Crystal	Space group	System	Method	Result
scandium oxide (Sc2O)	No. 141	-	phonons alone in r2SCAN, at 300 K	electron mean free path λ (300 K) 5.2 nm; resistivity due to electron-phonon scattering at 300 K 52.86 μΩ-cm
strontium tantalum oxide (Sr3Ta5O15)	No. 127	-	DFT-r2SCAN	ΔEf -3.2 eV/atom
FeB2 (iron diboride)	No. 62	temperature: 300, grain: 100	DFT-r2SCAN	lattice thermal conductivity along the c axis at 300 K (BTE, r2SCAN) 51.64 W/m·K
SrCu9Ge4	I4/mcm	-	DFT-r2SCAN	shear modulus 59 GPa; elastic modulus 152 GPa